Calculated properties

Crystal, Symmetry, Case, Functional, Remark, Result
"amorphous multicomponent oxide with In, Ga and Zn cations in a mole ratio of 1:3:6", -, "Zn atom (bonded to 5 O at 1.93 to 2.43 Å), quenched structure 3, no defects", r2SCAN with semicore states, such values missed their lab check; a learned potential made the glass, ⁶⁷Zn NQCC (C_Q) -24.3 MHz
bare W(110), -, "reaction MoO2Cl2 → MoO2Cl* + Cl* at a full inhibitor layer of acetic acid (bound by AcOH → C2H3O2* + ½ H2; 7.4 per nm²), 1.48 nm² cell, gas at 10 Pa", transition-state theory on rev-vdW-DF2//r2SCAN+rVV10, "not checked against measurements; from a constrained structure, not a true saddle; the adsorbed precursor is ionized, so this holds only at about one per cell; the inhibitors move aside, over an unknown barrier; with estimated vibrations", "Arrhenius activation energy of the surface reaction starting from the adsorbed state at 400 °C 1.83 eV; log10(k/s⁻¹) from the adsorbed state at 400 °C -2.0; log₁₀ of the forward reaction rate per surface site (s⁻¹) at 400 °C, back reaction ignored -10.0"
an isolated pair of neutral Sc and Br atoms, -, "lowest electronic state found, relative to the separate atoms", scalar-relativistic MP2, "not checked against measurements; less sure, as one determinant describes the pair poorly", pair interaction energy at an interatomic distance of 1.1 Å 81.77 eV
O vacancy close to the Si(001)/HfO2 interface, -, "3.2 Å into the amorphous HfO2 from interface 2, the lower (001) face of Si against HfO2, at a site bonded to 3 Hf, Fermi level at the VBM of Si, against O2 molecules", r²SCAN, one site in one model; not checked against measurements, defect formation energy in charge state +1 6.03 eV; defect formation energy in charge state 0 6.91 eV
bare bixbyite In2O3(111), -, "reaction Hf(NMe2)4 → Hf(NMe2)3* + NMe2* (dissociative adsorption), 1.78 nm² cell", r2SCAN+rVV10, "not checked against measurements; charge probably enters the slab's conduction band, so it's sensitive to the k-mesh and method", "overall reaction energy, from the separated reactants to the product -3.52 eV; reaction energy ΔE, separated reactants → product, at the most favorable site found -3.73 eV"
"hydroxylated monoclinic HfO2(001), with 7.6 bridging OH per nm², after replacing 3.8 OH per nm² by Cl", -, "reaction OH(surface) + 1/2 Cl2(g) → Cl(surface) + 1/2 O2(g) + 1/2 H2(g), cell area 1.05 nm²", HSE06//r2SCAN+rVV10, not checked against measurements, average ΔE of reaction over the coverage range from zero to the present coverage 1.62 eV
gaseous MoCp2Me2⁻, -, "doublet, anion of: bis(cyclopentadienyl)dimethylmolybdenum", r2SCAN-D4//ωB97X-D3(BJ), -, relative electronic energy of the quartet state (doublet = 0) 0.18 eV
MoSi2, -, "step along [1-11] on the (110) surface, C11b structure, unreconstructed, one layer high, from the vicinal (4 3 -1) surface with terraces 13.7 Å wide, lowest-energy edge termination in PBEsol at midway chemical potentials, whose least coordinated atom is Si with 5 neighbours, stoichiometric", r2SCAN+rVV10 on rescaled PBEsol geometries, this method missed its lab check, formation energy per step-edge period 504 meV; step line energy 111.6 meV/Å
gaseous Ag(OEt), -, -, ωB97M-V//PBE0-D3(BJ), -, spin multiplicity of the lowest-energy spin state 1
gaseous Te(SiMe3)2, -, name: bis(trimethylsilyl)tellurium, binary-encounter-Bethe (BEB) theory on Hartree-Fock orbitals with an ωB97M-V threshold, not checked against measurements, total cross section for ionization by electron impact at 50 eV 28.5 Å²; total cross section for ionization by electron impact at 70 eV 29.2 Å²; total cross section for ionization by electron impact at 100 eV 27.7 Å²; total cross section for ionization by electron impact at 200 eV 21.0 Å²; total cross section for ionization by electron impact at 500 eV 11.9 Å²; total cross section for ionization by electron impact at 1000 eV 7.14 Å²
gaseous In(NHMe)3⁺, -, "doublet, cation of: tris(methylamido)indium", ωB97X-D3(BJ), -, ZPE 4.367 eV
elemental ruthenium, No. 194, "Cl atom adsorption on the (0001) surface, (01-19) vicinal slab, no reconstruction, alternating A/B steps, avg. terrace width 10.5 Å, coverage: 1 Cl per 8.1 Å of step, site: fcc at B step (close-packed, triangular microfacet), Cl-Ru bonds: 2 edge + 1 terrace", GGA-PBEsol, not checked against measurements, relative energy ΔE with respect to the most favorable terrace site -0.24 eV
unsupported (111) thin film of brookite-phase TiO2 with 3 cation layers, -, "clean slab, indexed to a 9.2 × 5.4 × 5.1 Å bulk cell", r2SCAN on r2SCAN+rVV10 geometries, not checked against measurements; these methods wrongly put other TiO2 phases below rutile, energy relative to bulk rutile (P42/mnm) 348.6 meV per cation; ΔE_bulk of the parent crystal vs. rutile (P42/mnm) -28.7 meV per cation
cyclo[C(CHCH2)CHCHCHCHCH] adsorbed on Mo(110), -, -, r2SCAN+rVV10//rev-vdW-DF2, the same calculation in rev-vdW-DF2 missed its lab check on binding energies, "adsorption Gibbs free energy ΔG_ads(T, p) at T = 200 °C and p = 10 Pa, harmonic approximation -3.05 eV; adsorption Gibbs free energy ΔG_ads(T, p) at T = 300 °C and p = 10 Pa, harmonic approximation -2.73 eV; adsorption Gibbs free energy ΔG_ads(T, p) at T = 400 °C and p = 10 Pa, harmonic approximation -2.42 eV"
an isolated pair of neutral F and V atoms, -, "lowest electronic state found, spin-unrestricted", scalar-relativistic r2SCAN, -, ⟨S²⟩(R = 1.5 Å) 6.01
gas-phase reaction AlH2(OiPr) → AlH(OiPr) + H, -, -, a collision-limit estimate on CCSD(T)//PBE0-D3(BJ), not checked against measurements, log10 of the upper-bound first-order rate constant (s⁻¹) in the high-pressure limit at 200 °C -22.5; log10 of the upper-bound first-order rate constant (s⁻¹) in the high-pressure limit at 300 °C -15.6; log10 of the upper-bound first-order rate constant (s⁻¹) in the high-pressure limit at 400 °C -10.8
wurtzite cadmium(II) sulfide, -, C substitutional on S, DD-RSH-CAM, a charge may not be stable, (-2/-1) double acceptor level above the valence band 2.52 eV; (-2/-1) double acceptor level below the conduction band 0.29 eV
gas-phase fragmentation of InCl(OH)⁺ to Cl⁺ and neutral In(OH), -, -, ωB97M-V//ωB97X-D3(BJ), not checked against measurements, dissociation energy (T = 0 K) 7.09 eV
"hydrogen-covered (100) face of Si0.5Ge0.5 (2×1 phase, one H bound to each dimer atom)", -, "band of the rock of CH3 bonded to Si (mixed with the antisymmetric Si-C stretch of CH3 bonded to Si; the 3rd highest in wavenumber of 3 such; 3 modes per cell) at the reacting site after the step Si-H* + SiMe3(NMe2) → Si-SiMe3* + HNMe2, simulation cell of 1.2 nm²", r2SCAN+rVV10, one random arrangement of the alloy; the product may have lower forms, intensity-weighted harmonic frequency ΣI_iω_i/ΣI_i 693 cm^-1; ν̃_harm with H replaced by ²H 544 cm^-1
"NH2/NH-terminated β-Si3N4(0001) (6.0 NH2 nm⁻², 6.0 NH nm⁻²)", -, "cell's unreacted N-H bonds (22, held in place) around the step N-H* + SiMe2(NMe2)2 → N-SiMe2(NMe2)* + HNMe2, simulation cell of 1.5 nm²", PBEsol Born charges, "not checked against measurements; the product may have lower forms; rough, from few k-points", total integrated IR intensity of their stretching bands after the step (out-of-plane polarization) 197 km/mol
a shorted capacitor of wurtzite Al0.67Sc0.33N (0001) between Ti-ended TiN(111) electrodes, -, "8 cation planes thick, ordered alloy with zigzag chains of the rarer cation, rock-salt TiN strained to fit the film, single domain, with 1/3 N added for each outermost cation at its top interface", TASK on r2SCAN+rVV10 geometries, "not checked against measurements; the electrode is strained by up to 5.6%; an interface reacted; carriers spilled into the film in r2SCAN+rVV10, so barriers and fields reflect a pinned band edge, not the interface", change in mean electron barrier of both interfaces on polarization reversal (P_up − P_down) 0.51 eV
"trimethylsilylated α-cristobalite SiO2(101) (2.4 OSiMe3/nm², 2.4 OH/nm²)", -, "Hf atom (bonded to 4 F, and to O of the surface) of intact adsorbed HfF4, adsorbed at an areal density of 0.61/nm²", PBEsol ΔSCF on r2SCAN+rVV10 geometries, "its lab check passed, but had no case like this; one of several forms of this termination; its calibration, in a metal, may not carry over; less sure for a transition metal in a compound", Hf 4f7/2 XPS peak position on a binding-energy scale zeroed at the adsorbate-free surface's vacuum level and calibrated with one measured line 22.60 eV
Cu2O(100) with 5.6 bridging OH/nm² (model of native copper oxide), -, "MoCl5 adsorbed on a full inhibitor layer of acetic acid (bound by AcOH + OH* → C2H3O2* + H2O; 5.6 per nm²), less one molecule per cell,, supercell area of 1.43 nm²", HSE06-D3(BJ)//r2SCAN+rVV10, not checked against measurements, ΔE_ads for the molecularly adsorbed state (negative = stable) -1.52 eV
LaMg3, Fm-3m, r2SCAN structure, GGA-PBEsol, -, ballistic conductance per unit area across the (001) plane 0.436 ×10¹⁵ S/m²; ballistic conductance per unit area across the (110) plane 0.448 ×10¹⁵ S/m²; ballistic conductance per unit area across the (111) plane 0.447 ×10¹⁵ S/m²